First-principles data

Task: estimate the HSE06+D3(BJ) result for Vac_Rh× in BaRh2F12 (P-1, No. 2) (30-site supercell).
Answer: computed gap between filled and empty levels 0.319 eV, net spin moment of the cell 9 μB and largest spin moment on one atom 1.277 μB

Task: estimate the hybrid DFT (HSE06) result for a neutral O interstitial in K2NaTlI4 (P2/m) (32-atom cell, from the pure elements) (remark: doubtful: it includes the strain energy of another functional's geometry).
Answer: formation energy 0.44 eV

Q: What does r2SCAN+rVV10 give for the (110) surface of YInBi2 (P4/mmm) (11.8 Å film)?
A: The computed band gap is 0.00 eV.

Task: estimate the hybrid DFT (HSE06) result for the (110) surface of ScV2 (I4/mmm, No. 139) (6.7 Å thick film) (remark: doubtful: it includes the strain energy of another functional's geometry).
Answer: surface energy 2.23 J/m2